Calculated properties

GaN(10-10) (one OH per top Ga, one H per top N) after HCl adsorption of 2.0 nm⁻², 0.99 nm² cell by r2SCAN+rVV10 -> ΔE_vac vs. the unmodified surface (referenced to the potential deep in the slab) 0.40 eV